At the PBE0-D3(BJ)//ωB97X-D3(BJ) (ωB97X-V for some structures) level, the entrance-channel complex of the gas-phase Ru(C6H6) + SiH2Cl2 → Ru(SiH2Cl)(C6H6)Cl oxidative addition (triplet) (remark: not checked against measurements) shows an enthalpy at 298 K relative to the separated reactants of -10.0 kJ/mol.

According to r2SCAN-D4/SMD//B3LYP-D4 with no outer waters, the aqueous-phase ligand exchange [Co(C2O4)(H2O)4] + C2O4²⁻ → [Co(C2O4)2(H2O)2]²⁻ + 2 H2O (ligand, in any protonation state: oxalate) (remark: the same calculation in ωB97M-V/SMD missed its lab check; the method's mean absolute error on like measurements is 8.8 log units) has a log10 of the binding constant at 25 °C of 10.0.

At the transition-state theory on HSE06-D3(BJ)//r2SCAN+rVV10 level, the reaction O-InMe2* + H2O → O-InMe(OH)* + CH4 (co-reactant's ligand exchange; following O-H* + InMe3 → O-InMe2* + CH4; the grafted In is bonded to one O and one OH of the surface) on rutile SnO2(110), hydroxylated with 4.7 terminal OH/nm² and 4.7 bridging OH/nm² (1.29 nm² cell) (remark: r2SCAN+rVV10 missed its lab check on barriers; a lower path may exist; sensitive to the slab's thickness) shows a log10 of the rate constant of crossing the barrier in s⁻¹ (from the adsorbed state, 300 °C) of 3.6 and a log10 of the rate constant of crossing the barrier in s⁻¹ (from the adsorbed state, 400 °C) of 5.1.

At the r2SCAN+rVV10 level, the reaction Hf-O + H2 → Hf-H + H-O of one molecule with one Hf-O bond in HfO2 in non-crystalline form (at one 2.35 Å bond picked for a low transition state, with the attacked Hf bonded to 6 O, and the leaving O to 3 Hf at angles of 101° and 139° to the bond) (remark: not checked against measurements; a learned potential made the glass; the search is unsure in glasses with a metal) shows an energy of the molecule beside the bond before it reacts (relative to the free gas and the empty glass) of 0.45 eV.

According to DFT-HSE06, a near-interface Si dangling bond with three Si back-bonds at Al2O3/Si(001) (0.9 Å into the Si from interface 1, the upper (001) face of Si against Al2O3, total charge 0, reaction: Si-H → bare Si + H in a nearby bond) (remark: one path at one site in one model; the atom ends bonded to another, not bare; the products have a lower arrangement; this method missed its lab check) has a reverse barrier of 0.51 eV and a reaction energy (final less initial state) of 1.47 eV.

According to DFT-r2SCAN, the F_Al–N_i pair (with F off-center) in Al (Fm-3m, No. 225) (108-site supercell, 2.74 Å apart, sharing 1 host neighbour, F beside 3 Al, N beside 4 Al) (remark: not checked against measurements; may include binding to the vacancy beside F; the interaction reaches far, so further shells and periodic images may matter) has a binding energy (positive if they attract) of 0.350 eV.

According to LAK with a full core hole on r2SCAN geometries, an O atom (neighbours Ga at 1.82 Å (which has 4 O), In at 2.11 Å (5 O), Zn at 2.18 Å (4 O), In at 2.22 Å (6 O); 1.58 Å from the defect) at an O vacancy (charge +2; the missing O was bonded to 1 In, 2 Ga and 1 Zn; nearest metals Zn at 2.0 Å, In at 2.1 Å, Ga at 2.2 Å, Ga at 2.3 Å and In at 3.7 Å) in amorphous InGaZnO_x (In/Ga/Zn molar ratio 3/1/2) (1 eV broadening, energy scale calibrated to ZnO's measured peak) (remark: such values missed their lab check; a learned potential made the glass; includes a lasting rearrangement of the glass) has an onset of the O K-edge absorption (where the cross-section reaches 0.25 Mb) of 531.91 eV, a centroid of the O K-edge absorption (over 528 to 548 eV) of 538.85 eV, a peak energy of the O K-edge absorption (1st of 3 peaks) of 534.0 eV, a peak energy of the O K-edge absorption (2nd of 3 peaks) of 537.9 eV and a peak energy of the O K-edge absorption (3rd of 3 peaks) of 540.0 eV.

At the DFT-r2SCAN level, bcc W(110) roughened by a half-monolayer strip of its own atoms between two straight steps (steps about 12.9 Å apart, 71 Å² surface cell) (remark: not checked against measurements) shows a fraction of reflected electrons that keep their in-plane wavevector of 0.47 and a fraction of electrons reflected into another band of 0.16.

According to r2SCAN+rVV10, a single Ni adatom at a type-A step edge (square microfacet) of Ru(0001) (remark: this method missed its lab check on barriers; the program warned about an electronic state; the slab's magnetism may be an artefact) has a barrier for descending the step by a hop, from its upper edge of 0.628 eV and a Ehrlich-Schwoebel barrier by a hop (descent saddle less terrace saddle) of 0.449 eV.

According to r2SCAN+rVV10, pseudomorphic Pd on Ir(110) (3 monolayers) has a work function of 4.83 eV, a shortest distance from the first layer to substrate Ir of 2.71 Å, a Bader charge per atom of the first layer of 0.03 e, a magnitude of the top layer's Hirshfeld spin moment per atom of 0.01 μB and a top layer's d-band centre relative to the Fermi level of -1.71 eV.

At the PBE0-D3(BJ)//ωB97X-D3(BJ) level, e + Mo(C2H4)(CO) → CO + Mo(C2H4)+ + 2e (dissociative ionization, gas phase) (remark: not checked against measurements; a ground state's spin is unsure) shows a thermochemical threshold energy at 0 K of 7.88 eV.

At the r2SCAN+rVV10 level, brookite TiO2 with 1 Al for Ti and 1 V for Ti in 16 formula units (lowest arrangement found, stress-free) (remark: this method missed its lab check; these methods wrongly put other TiO2 phases below rutile; the brookite cell's phonons weren't tested) shows an energy relative to the rutile phase of -12.9 meV per formula unit.

At the r2SCAN+rVV10 level, Si0.5Ge0.5(100), with OH on each dimer's Si and H on its Ge, on alternate sides of the row, after replacing 0.8 OH per nm² by F (1.23 nm² cell) (remark: from a provisional projection; one random arrangement of the alloy) shows a mean ICOHP of the intact back bonds to Ge, Si before the modification (surface Si bonded to 1 F of the added atoms) of -5.35 eV and a mean ICOHP of the intact back bonds to Ge, Si after the modification (surface Si bonded to 1 F of the added atoms) of -5.43 eV.

According to B3LYP-D4/C-PCM, the first intermediate in the aqueous cleavage of the Al-O bond of Al(OH)F(H2O)-OAl(OH)2(H2O) (a cluster model of Al2O3) by H2O2 (keeping its O-O bond) (3 further explicit waters, etchant at 1 mol/L, a path on which the metal first binds the new group; at this point: with the bond whole and a new group other than water on the metal) has a Al-O distance (bond to the leaving group) of 1.917 Å.

According to rev-vdW-DF2 with spin-orbit coupling, a 4-layer stack of GaSe in AbbA BccB CaaC AbbA stacking (sites lettered from the bottom, anions in capitals) (remark: not checked against measurements) has a valence band maximum relative to the vacuum above (at 0.11 of the way from Γ to K) of -5.435 eV, a share of the valence band maximum on layer 1 from the bottom of 13 %, a share of the valence band maximum on layer 2 from the bottom of 33 %, a share of the valence band maximum on layer 3 from the bottom of 37 %, a share of the valence band maximum on layer 4 from the bottom of 17 % and a conduction band minimum relative to the vacuum above (at Γ) of -4.434 eV.

According to PW6B95-D3(BJ)//ωB97X-D3(BJ) (ωB97X-V for some structures), the product complex for the gas-phase ligand-exchange reaction MoOF4 + AlCl3 → MoOClF3 + AlCl2F (singlet) (remark: not checked against measurements) has an enthalpy at 298 K relative to the separated reactants of -137.1 kJ/mol.

At the transition-state theory on optB88-vdW//r2SCAN+rVV10 (no better than guessing on published processes) level, the initial uptake of dichlorobis(cyclopentadienyl)hafnium after the inhibitor bis(dimethylamino)dimethylsilane (100 Pa; a full layer wherever it stays) on bare Cu(111) versus amorphous SiO2 with 4.1 OH per nm² (precursor at 10 Pa) (remark: r2SCAN+rVV10 missed its lab check on sticking probabilities; first steps on ideal surfaces, not a film's selectivity; one patch of a glass that a learned potential made; the limits are for a further step that takes 1 s or no time; the reference surface relaxed to a lower form; the slab has a lower form; this approach missed its lab check on selectivity; uptake on Cu(111) may be too high; uptake on SiO2 may be too high) shows a lower limit of log10 of the uptake rate on Cu(111) over that on SiO2 (150 °C) of 6.1, a lower limit of log10 of the uptake rate on Cu(111) over that on SiO2 (250 °C) of 3.0, a lower limit of log10 of the uptake rate on Cu(111) over that on SiO2 (350 °C) of 2.7, a upper limit of log10 of the uptake rate on Cu(111) over that on SiO2 (150 °C) of 13.3, a upper limit of log10 of the uptake rate on Cu(111) over that on SiO2 (250 °C) of 11.1 and a upper limit of log10 of the uptake rate on Cu(111) over that on SiO2 (350 °C) of 9.7.

At the r2SCAN+rVV10 on r2SCAN geometries level, an interstitial metal atom, Ga, in a-SiN:H with hydrogen concentration of 20 at.% (charge +1, mean over cells) (remark: not checked against measurements; the glass is a bond-switching model; a lower path may be missing; the guest binds to a flaw of the glass in some cells) shows a barrier to migrate 10 Å from its lowest site of 2.18 eV.

According to PBE0-D3(BJ), the gas-phase reaction Co(CO)2(NO)(NH3) → Co(CO)2(NO) + NH3 (remark: this method missed its lab check) has a bond dissociation enthalpy at 298 K of 95.8 kJ/mol and a reaction entropy at 298 K and 1 bar of 143 J/(mol K).

At the transition-state theory with Eckart tunneling on ωB97M-V//ωB97X-D3(BJ) level, the gas-phase silylation Ir(EtCp)(chd) + SiH4 → Ir(SiH3)(chd) + EtCpH (EtCpH: 1-ethylcyclopentadiene, chd: 1,3-cyclohexadiene) (remark: not checked against measurements; in ωB97M-V at 300 °C it's limited by the products' separation, so only an upper bound; part of the path wasn't followed, so the barrier may be higher) shows a log10 of the reaction probability per collision (100 °C, high-pressure limit) of -27.2, a log10 of the reaction probability per collision (200 °C, high-pressure limit) of -20.8, a log10 of the reaction probability per collision (300 °C, high-pressure limit) of -16.7 and a log10 of the reaction probability per collision (400 °C, high-pressure limit) of -13.8.

At the DFT-r2SCAN level, interstitial Li at the coherent twin boundary on (111) in ZnSe (F-43m) (a rotation twin, charge +1) (remark: not checked against measurements) shows a segregation energy (on the lowest site in the fault, negative if bound, from the side of the polar fault on which the guest's energy is lower) of -0.001 eV and a segregation energy (on the lowest site near the fault, negative if bound, from the side of the polar fault on which the guest's energy is lower) of -0.003 eV.

According to DFT-r2SCAN, the H-decorated N dangling bond at an Si–N–Si site close to the Si2N2O-on-Si(001) interface (0.4 Å into the amorphous Si2N2O from interface 1) (remark: one site in one model; the defect moves or rebonds away from this site; a lower structure may be missing; not checked against measurements) has a passivation reaction energy (negative if exothermic) exchanging atoms with H2 molecules (Fermi level at mid-gap of Si) of -0.64 eV.

At the rev-vdW-DF2 level, CH3N(CH)CH2 adsorbed on Ni-terminated δ-Ni2Si(100) (axes b < a < c) shows a net Bader charge on the adsorbate of -0.16 e, a work function change on adsorption (one adsorbate per 1.05 nm²) of -0.89 eV and a highest harmonic wavenumber of the adsorbate of 3058 cm-1.

At the DFT-PBEsol level, wurtzite-structure Al0.67Sc0.33N with 16.7% of its cation sites occupied by La ((0001) film at +3% biaxial strain, one quasi-random Al24Sc16La8N48 cell) (remark: the same calculation in HSE06 missed its lab check) shows a computed band gap (counting any defect levels) of 1.97 eV.